Q: What does r2SCAN give for Co2Pd (I4/mmm)?
A: The occupation n_3d per Co atom is 7.6, the band center ε_3d − EF of occupied Co states is -3.16 eV, the occupation n_4d per Pd atom is 9.4 and the band center ε_4d − EF of occupied Pd states is -3.35 eV.

Task: estimate the r2SCAN result for Na3TlY2O6 (C2/m).
Answer: occupation n_2p per O atom 5.0 and occupied O 2p band centre relative to the VBM -1.24 eV

Task: estimate the r2SCAN result for Sr3Pd2Ge4 (C2/m).
Answer: occupation n_4d per Pd atom 9.4, band center ε_4d − EF of occupied Pd states -3.26 eV, occupation n_4s per Ge atom 1.5, band center ε_4s − EF of occupied Ge states -8.53 eV, occupation n_4p per Ge atom 3.3 and band center ε_4p − EF of occupied Ge states -2.49 eV

Q: What does r2SCAN give for CaIrInSn (C2/m)?
A: The occupation n_5d per Ir atom is 8.3, the band center ε_5d − EF of occupied Ir states is -2.41 eV, the occupation n_5s per In atom is 1.2, the band center ε_5s − EF of occupied In states is -5.77 eV, the occupation n_5p per In atom is 2.4 and the band center ε_5p − EF of occupied In states is -2.84 eV.

Task: estimate the r2SCAN+rVV10 result for Cs6TaP4 (P63mc).
Answer: occupation n_5p per Cs atom 5.9, band center ε_5p − EF of occupied Cs states -9.43 eV, occupation n_5d per Ta atom 3.8, occupation n_3p per P atom 4.3 and band center ε_3p − EF of occupied P states -1.14 eV

Q: What does r2SCAN give for Ag2Au3 (P-1)?
A: The occupation n_4d per Ag atom is 9.9, the band center ε_4d − EF of occupied Ag states is -4.65 eV, the occupation n_5d per Au atom is 9.8 and the band center ε_5d − EF of occupied Au states is -4.31 eV.

Task: estimate the r2SCAN result for ErRh2Ge2 (I4/mmm).
Answer: occupation n_4p per Ge atom 2.8 and band center ε_4p − EF of occupied Ge states -4.10 eV

Task: estimate the r2SCAN result for Y2OS (P4/nmm).
Answer: occupation n_4d per Y atom 1.7, band center ε_4d − EF of occupied Y states -3.38 eV, occupation n_2p per O atom 4.9, band center ε_2p − EF of occupied O states -5.29 eV, occupation n_3p per S atom 4.6 and band center ε_3p − EF of occupied S states -5.24 eV